Calculations on gaseous MoCl(PMe3)2 (name: chlorobis(trimethylphosphine)molybdenum) with ωB97M-V without VV10//ωB97X-D3(BJ) yield a μ of 7.36 D.

With PBEsol on r²SCAN geometries, we obtain for glide on (10-10) with slip vector 1/3[-12-10] in SiC (No. 186) (cut through the narrow interlayer gap, 0.89 Å wide) (remark: not checked against measurements) an unstable SFE with out-of-plane relaxation only of 4285 mJ/m².

Calculations on Cu on Zn's site next to a vacancy of O in wurtzite ZnO (P63mc) (in its lowest form at each charge) with r2SCAN (remark: not checked against measurements) yield a lowest principal value of the elastic dipole tensor for q = -1, EF = E_VBM (positive = expansive) of -13.8 eV, an intermediate principal value of the elastic dipole tensor (positive = expansive) for charge state -1, Fermi level at the VBM of -12.0 eV and an elastic dipole tensor, max. principal value (q = -1, EF at VBM, > 0 for expansion) of -10.2 eV.

With harmonic transition-state theory on optB88-vdW//rev-vdW-DF2, we obtain for the reaction Ta(N(CH3)2)4* → Ta(N(CH3)2)3* + N(CH3)2* on N-terminated ε-TaN(10-11) (remark: the same calculation in rev-vdW-DF2 missed its lab check on barriers) a log10(kf/s⁻¹) at 200 °C of 12.6, a log10(kf/s⁻¹) at 300 °C of 12.6, a log10(kf/s⁻¹) at 400 °C of 12.6 and a log10 of the backward rate constant in site⁻¹ s⁻¹ at 300 °C and unit coverages of -3.8.

Calculations on TaF5/hydroxylated m-HfO2(-111), OH density 2.3 nm⁻² terminal and 2.3 nm⁻² bridging (molecular adsorbate, areal density 0.76 nm⁻²) with RPBE-D3//r²SCAN+rVV10 (remark: not checked against measurements; partly dissociated, with a bond stretched by over 18%; distant slab atoms move, so it may depend on the cell's size; counts from the monomer, though the vapour can be largely dimers; a bond of the surface opens) yield an adsorption energy (negative if bound) of -2.33 eV.

Calculations on Co_i diffusion in Nb (No. 229) with optB86b-vdW on r²SCAN geometries (remark: not checked against measurements) yield a solution energy at the highest saddle point, relative to bulk Co of 2.07 eV.

With CCSD(T)-corrected RPA+rSE//r²SCAN+rVV10, we obtain for InMe3 adsorbed on α-cristobalite SiO2(101) with 4.9 single silanols per nm² (molecular adsorbate, areal density 0.61 nm⁻²) (remark: not checked against measurements) an adsorption energy (negative if bound) of -0.76 eV.

Calculations on gaseous ZrEtCl2 (name: dichloro(ethyl)zirconium) with CCSD(T)//ωB97X-D3(BJ) (remark: not checked against measurements; a ground state's spin is unsure) yield an adiabatic electron affinity (rearranged anion) of 1.11 eV and a VDE of the rearranged anion of 1.24 eV.

Calculations on a Ga atom (bonded to 4 O; 3.29 Å from the defect) at an O vacancy holding one H (charge +1; as H on metal; the missing O was bonded to 1 Ga and 2 Zn; nearest metals Ga at 1.7 Å, Zn at 1.9 Å, Zn at 2.9 Å, Ga at 3.4 Å and Zn at 3.4 Å) in a-In–Ga–Zn–O with cation ratio In:Ga:Zn = 1:1:4 with HSE06 on r²SCAN geometries (remark: such values missed their lab check; a learned potential made the glass) yield a C_Q (e²qQ/h) of ⁷¹Ga of -9.5 MHz.

With r2SCAN, we obtain for F_i diffusion in Pd2Si (No. 189) (at the highest-energy transition state for diffusion along [001], F coordinated by 1 Si) a net Bader charge of fluorine of -0.91 e and a V_Bader(F) of 9.1 Å3.

Calculations on an O atom (bonded to 1 In, 1 Ga and 2 Zn; 3.02 Å from the defect) at an O vacancy holding one H (charge +1; as H on metal; the missing O was bonded to 2 In and 1 Zn; nearest metals In at 2.1 Å, In at 2.1 Å, Zn at 2.3 Å, Ga at 2.9 Å and Zn at 3.1 Å) in amorphous-phase InGaZnO4 with r2SCAN (remark: not checked against measurements; a learned potential made the glass; the structure isn't a minimum in HSE06; without the cell's charged background, about 0.2 eV higher per unit of positive charge; with the core hole its sign may differ) yield an initial-state chemical shift of the O 1s binding energy from its mean in the defect-free film of -0.08 eV and an initial-state O 1s core-level binding energy shift relative to the same atom in the defect-free structure of -0.03 eV.

Calculations on Ta dissolved in Re (No. 194) with r2SCAN (remark: this method missed its lab check on differences between solutes) yield an equilibrium activation enthalpy of vacancy-assisted diffusion, with its most stable site as the zero of energy of 4.65 eV.

Calculations on the elementary step AlClI* → AlI* + Cl* at the Al/Co-terminated (110) surface of CoAl with RPBE//rev-vdW-DF2 (remark: this method puts whole depositions too far uphill; a bond is so stretched that an adsorbate may be little more than its pieces) yield a ΔrE for separately adsorbed species of 0.46 eV.

Calculations on the VSi2 (10-11) surface (No. 180) (outer planes as cut: VSi/Si/Si2/Si at depths of 0.0/0.5/1.1/1.7 Å) with optB88-vdW//rev-vdW-DF2 (remark: not checked against measurements) yield a surface energy per unit area (at mid-range chemical potentials) of 2.24 J m⁻².

With r²SCAN+rVV10//rev-vdW-DF2, we obtain for solid Ti(C5Me5)(C3H3N2)3 (C3H3N2 has SMILES c1cn[n-]c1) (crystalline molecular solid, C2/c symmetry, primitive-cell Z = 4) (remark: the same calculation in rev-vdW-DF2 missed its lab check on differences between like compounds) a static sublimation energy without vibrational contributions of 151.3 kJ/mol and a Δ_subH at 298 K (approximated by static Δ_subE − 2RT) of 146.3 kJ/mol.

With LAK on r²SCAN geometries, we obtain for a Zn atom (bonded to 4 O; 3.46 Å from the defect) at an O vacancy (charge +2; the missing O was bonded to 2 Ga and 1 Zn; nearest metals Ga at 2.1 Å, Zn at 2.4 Å, Zn at 3.1 Å, Ga at 3.2 Å and Zn at 3.5 Å) in amorphous In-Ga-Zn oxide (In:Ga:Zn = 1:1:2) (remark: such values missed their lab check; a learned potential made the glass) a nuclear quadrupole coupling constant C_Q of ⁶⁷Zn of 21.3 MHz.

Calculations on a Hf atom (in C9H24HfN3; bonded to 3 N, and to N of the surface) of the adsorbed product of the step Hf(NEtMe)4 → Hf(NEtMe)3* + NEtMe* on clean TiN(100) (adsorbate coverage of 0.86 per nm²) with r²SCAN ΔSCF on r²SCAN+rVV10 geometries (remark: its lab check passed, but had no case like this; its calibration, in a metal, may not carry over; the product may have lower forms; less sure for a transition metal in a compound) yield a binding energy of the Hf 4f7/2 photoemission line (zero at the Fermi level, calibrated using one measured line) of 15.77 eV.

Calculations on the ligand transfer F* + SiCl4 → Cl* + SiFCl3, which hands Cl to the added Zr atom (originally bonded to 6 F) on β-ZrF4(100) with one extra ZrF4 unit (simulation cell with a 1.54 nm² cross-section parallel to the surface) with rev-vdW-DF2//r²SCAN+rVV10 (remark: r2SCAN+rVV10 missed its lab check on barriers) yield a ΔE‡ relative to the adsorbed state of 0.66 eV, an ETS − E_separated reactants of 0.32 eV, a transition-state energy relative to the adsorbed products of 0.83 eV and a largest cumulative energy rise from any state to a later one on the reaction and desorption pathway of 0.66 eV.

Calculations on a freestanding nanowire (growth direction [100], diameter 1.01 nm) of W (No. 229) (longitudinal transport at 300 K, 16 atoms per period) with PBEsol + non-self-consistent spin-orbit coupling on rescaled r²SCAN geometries (remark: not checked against measurements) yield a ballistic conductance of 10.6 G₀, a ballistic Landauer conductance per cross-sectional area G/A of 1.03 ×10¹⁵ S/m², a Sharvin conductance per unit area relative to the bulk value of 1.15 and a ratio of electrical conductivity to that of the bulk for a common constant relaxation time of 0.684.

With ωB97M(2)//PBE0-D3(BJ), we obtain for gaseous VI2 an energy of the broken-symmetry doublet relative to the quartet of 81.4 kJ/mol.

With r2SCAN, we obtain for Cu (No. 225) (uniaxial strain ⊥ (110), zero transverse strain) a minimum eigenvalue of the acoustic tensor at 12% tensile strain of 1.7 GPa.

Calculations on the reaction SiH2Cl2(g) → SiH2Cl* + Cl* (dissociative adsorption; the two halves go to facing atoms of two dimer rows) at whichever two nearby dimer atoms give the lowest path (bare Si and bare Si) on clean Si(001)-2×1 treated in a periodic cell of four dimers (cell cross-section 1.18 nm² parallel to the surface) with r²SCAN+rVV10 (remark: this method missed its lab check on barriers; a spin crossing wasn't calculated; a state with two lone dangling bonds may have a lower, spin-polarized form; no saddle was found; the barrier from the intact adsorbed state is unknown) yield an E_act, measured from the start of the reaction coordinate of 0.00 eV.

With r²SCAN+rVV10, we obtain for a shorted metal-ferroelectric-metal structure of Pca2_1 Hf0.5Zr0.5O2(001) with W(110) as top and bottom electrodes (8 cation planes thick, ordered alloy, bcc W strained to fit the film, abrupt single-domain model, polarization counted from cubic fluorite, with Al in place of all the outermost cations and 1/2 O removed for each outermost cation at its top interface, polarized toward the top interface, planes counted from the interface that the polarization points away from) (remark: not checked against measurements) a layer-resolved density of states at EF for cation layer 7 of 0.011 per eV per cation and a layer-resolved density of states at EF for cation layer 8 of 0.036 per eV per cation.

With r²SCAN+rVV10, we obtain for atomic O adsorbed on clean Al(111) (0.91 adsorbates per nm²) a slab deformation energy of 0.05 eV, an interaction energy of the strained adsorbate and surface in the distortion/interaction analysis of -7.53 eV, a nonlocal dispersion contribution to the adsorption energy of -0.07 eV, a ΔZPE of adsorption of 0.08 eV and a maximum adsorbate vibrational wavenumber (harmonic approximation) of 552 cm⁻¹.